Calculated properties

CsRbHgTe in P-43m by LAK → energy of formation -0.91 eV/atom
Co2Mn3Ni7 in Pmmm by LAK → net moment 1.60 μB/atom